Calculated properties

Au₂P₂Se₃S (Cm, monoclinic) / MS-B86bl (remark: doubtful: it includes the strain energy of another functional's geometry) / E_mix (ref. AuPS₂ and AuPSe₂, both Pm) 19.14 meV atom⁻¹
Au₂P₂SeS₃ (Cm, monoclinic) / optB88-vdW (remark: doubtful: the cell and its end members may not have kept one structure) / E_mix (ref. AuPS₂ and AuPSe₂, both Pm) 19.39 meV atom⁻¹
AuPSeS (P1, triclinic) / HSE06+D3(BJ) (remark: doubtful: it includes the strain energy of another functional's geometry) / E_mix (ref. AuPS₂ and AuPSe₂, both Pm) 1.316 meV atom⁻¹